DFT results

ordered Hf0.5Zr0.5O2 (Pc), Al_Zr-Al_Hf complex, polar orthorhombic phase, alternating Hf/Zr (001) layers, charge state -2
functional: r2SCAN meta-GGA
remark: such values missed their lab check, which had only other elements
initial-state chemical shift of the zirconium 3d binding energy for one atom 2.8 Å from the centre of the defect, referenced to the perfect lattice: -0.53 eV
initial-state chemical shift of the hafnium 4f binding energy for one atom 3.0 Å from the centre of the defect, referenced to the perfect lattice: -0.65 eV
initial-state chemical shift of the hafnium 4f binding energy for one atom 5.3 Å from the centre of the defect, referenced to the perfect lattice: -0.24 eV

baddeleyite (zirconium oxide), H_i-N_O complex, charge state +2, at the O site coordinated by 3 Zr at 2.05–2.16 Å
functional: r2SCAN meta-GGA
remark: such values missed their lab check, which had only other elements
initial-state EB(defective) − EB(pristine) for Zr 3d, averaged over 2 atoms 2.4 Å from the defect center: 0.30 eV
initial-state chemical shift of the zirconium 3d binding energy for one atom 2.8 Å from the centre of the defect, referenced to the perfect lattice: 0.52 eV
initial-state chemical shift of the zirconium 3d binding energy for one atom 3.2 Å from the centre of the defect, referenced to the perfect lattice: 0.42 eV
initial-state chemical shift of the zirconium 3d binding energy for one atom 3.3 Å from the centre of the defect, referenced to the perfect lattice: 0.28 eV
initial-state chemical shift of the zirconium 3d binding energy for one atom 3.6 Å from the centre of the defect, referenced to the perfect lattice: 0.48 eV